Calculated properties

We ran r2SCAN on a Ga atom (neighbours O at 1.82, 1.85, 1.86 and 1.86 Å; nearest metal Ga at 2.94 Å; 3.04 Å from the defect) at interstitial H (charge +1; as a hydroxyl; nearest metals Zn at 2.4 Å, Zn at 2.5 Å, Ga at 2.6 Å, Zn at 2.7 Å and Ga at 3.0 Å) in amorphous oxide of Ga and Zn in the atomic ratio 2:1 (remark: not checked against measurements; a learned potential made the glass; includes a lasting rearrangement of the glass; without the cell's charged background, about 0.2 eV higher per unit of positive charge; with the core hole its sign may differ) and found that its initial-state Ga 1s core-level binding energy shift relative to the Ga average in the defect-free film is -0.21 eV and its initial-state ΔBE(Ga 1s) vs. the same atom without the defect is -0.28 eV.
When a Ga atom (with a share of the trapped electrons; neighbours O at 1.84, 1.84 and 1.87 Å; nearest metal Ga at 2.39 Å; 1.76 Å from the defect) at an O vacancy with one H 2.2 Å away (charge -1; as H on metal; the missing O was bonded to 2 Ga and 1 Zn; the metals nearest to the vacant site are Ga at 1.6 Å, Ga at 1.7 Å, Zn at 2.4 Å, Ga at 3.0 Å and Ga at 3.1 Å) in amorphous oxide of Ga and Zn in the atomic ratio 5:1 is calculated with r2SCAN (remark: not checked against measurements; a learned potential made the glass; metals trap two of the electrons; without the cell's charged background, about 0.2 eV higher per unit of positive charge; with the core hole its sign may differ), the initial-state Ga 1s core-level binding energy shift relative to the Ga average in the defect-free film is -0.30 eV and the initial-state ΔBE(Ga 1s) vs. the same atom without the defect is 0.03 eV.
When a Ga atom (bonded to 4 O; 3.58 Å from the defect) at interstitial H (charge -1; as H on metal; nearest metals In at 1.8 Å, In at 1.9 Å, Ga at 2.9 Å, Ga at 3.0 Å and Ga at 3.1 Å) in amorphous 3:2:1 indium-gallium-zinc oxide is calculated with r2SCAN (remark: not checked against measurements; a learned potential made the glass; usually not the lowest form at this charge; includes a lasting rearrangement of the glass; without the cell's charged background, about 0.2 eV higher per unit of positive charge; with the core hole its sign may differ), the initial-state Ga 1s core-level binding energy shift relative to the Ga average in the defect-free film is 0.39 eV and the initial-state ΔBE(Ga 1s) vs. the same atom without the defect is 0.08 eV.